According to BEEF-vdW against the same mixture, Cu9 Se6 Tl2 [P422] (compare: mixture) has an energy in BEEF-vdW above the mixture of its competing phases of 34 meV per atom.
According to BEEF-vdW against the same mixture, Ba1 Lu1 S1 Sn1 [Cmcm] (compare: mixture) has an energy in BEEF-vdW above the mixture of its competing phases of 82 meV per atom.
At the BEEF-vdW against the same mixture level, TcPt3B [P-3m1] (compare: mixture) shows an energy in BEEF-vdW above the mixture of its competing phases of 53 meV per atom.
At the BEEF-vdW against the same mixture level, Ge2 Pt1 [Pnnm] (compare: mixture) shows an energy in BEEF-vdW above the mixture of its competing phases of 19 meV per atom.
According to BEEF-vdW against the same mixture, Cu1 S2 Zn1 [P-4m2] (compare: mixture) has an energy in BEEF-vdW above the mixture of its competing phases of 25 meV per atom.
At the BEEF-vdW against the same mixture level, Ba1 Be2 Se3 [Cmcm] (compare: mixture) shows an energy in BEEF-vdW above the mixture of its competing phases of 42 meV per atom.
At the BEEF-vdW against the same mixture level, Ba1 Bi1 Cu1 [P6<sub>3</sub>/mmc] (compare: mixture) shows an energy in BEEF-vdW above the mixture of its competing phases of 11 meV per atom.